Simulation summary

PET-MAD-S 1.6 (machine-learned potential) predicts that Li6PAs in P-6m2 (+4.5% biaxial strain in the (10-10) plane) has a strain energy of 17.35 meV atom⁻¹ and an avg. in-plane stress (+ = tension) of 3.643 GPa. MACE-MPA-0 (machine-learned potential) gives Hf2Ti3N5 in R-3m (-1.5% uniaxial strain along [0001]) a strain energy of 2.523 meV atom⁻¹ and a uniaxial tensile stress (negative in compression) of -5.167 GPa. DFT (PBEsol) gives hexagonal MoCrC2 in P63/mmc (under biaxial strain of -3% in the (0001) plane) a strain energy of 39.13 meV atom⁻¹ and an avg. in-plane stress (+ = tension) of -23.84 GPa. DFT (PBEsol) predicts that chalcopyrite copper indium diselenide in I-42d (-3% strain along [001], no Poisson relaxation) has a strain energy of 5.918 meV atom⁻¹ and a uniaxial tensile stress (negative in compression) of -2.547 GPa. rigid-ion Morse (force field) predicts that monoclinic ordered Sn0.5Ge0.5O2 in P2/c (under biaxial strain of -3.6% in the (100) plane) has a strain energy of 38.09 meV atom⁻¹ and an avg. in-plane stress (+ = tension) of -16.91 GPa. PET-OMat-S (machine-learned potential) gives tetragonal manganese distannide (MnSn2) in I4/mcm (-2.25% equibiaxial strain in (100), other strain components zero) a strain energy of 13.66 meV atom⁻¹ and an avg. in-plane stress (+ = tension) of -5.147 GPa. DFT (PBE) gives InGa2PAs2 in P3m1 (-3.6% uniaxial strain along [1-100], other dimensions held) a strain energy of 11.21 meV atom⁻¹ and a uniaxial tensile stress (negative in compression) of -4.199 GPa. MACE-MPA-0 (machine-learned potential) predicts that orthorhombic ZnBi2O6 in Pmn21 (ε_[010] = +2.4%, uniaxial) (remark: doubtful) has a strain energy of 0.218 meV atom⁻¹ and a uniaxial tensile stress (negative in compression) of -0.705 GPa. PBE+D3(BJ) predicts that rhombohedral InBi3Te3 in R3m (under biaxial strain of +3% in the (0001) plane) has a strain energy of 4.262 meV atom⁻¹ and an avg. in-plane stress (+ = tension) of 0.545 GPa. DFT-LDA gives orthorhombic RhIr3O8 in Cmmm (under biaxial strain of +1% in the (001) plane) (remark: doubtful) a strain energy of 2.740 meV atom⁻¹. SevenNet-l3i5 (machine-learned potential) gives rhombohedral ordered Cd0.2Hg0.8S in R3m (under biaxial strain of -1.6% in the (0001) plane) a strain energy of 3.428 meV atom⁻¹ and an avg. in-plane stress (+ = tension) of -1.284 GPa. MACE-MPA-0 (machine-learned potential) gives orthorhombic TiPtSi in Pnma (under biaxial strain of +2% in the (001) plane) a strain energy of 10.20 meV atom⁻¹ and an avg. in-plane stress (+ = tension) of 5.185 GPa. PET-OMAD-S (machine-learned potential) predicts that orthorhombic ordered NbAs0.5P0.5 in Imm2 (ε_[010] = +1.5%, uniaxial) has a strain energy of 1.870 meV atom⁻¹ and a uniaxial tensile stress (negative in compression) of 2.468 GPa. DFT-LDA predicts that TiCoCu2 in P4mm (+1% biaxial strain in the (001) plane) (remark: doubtful: it includes the strain energy of another functional's geometry) has a strain energy of 6.856 meV atom⁻¹. MACE-MPA-0 (machine-learned potential) predicts that hexagonal HfOs2 in P63/mmc (ε_[11-20] = -0.75%, uniaxial) has a strain energy of 0.725 meV atom⁻¹ and a uniaxial tensile stress (negative in compression) of -1.848 GPa. SevenNet-l3i5 (machine-learned potential) predicts that monoclinic InAl2N3 in Cm (under biaxial strain of +2% in the (010) plane) has a strain energy of 9.877 meV atom⁻¹ and an avg. in-plane stress (+ = tension) of 6.345 GPa.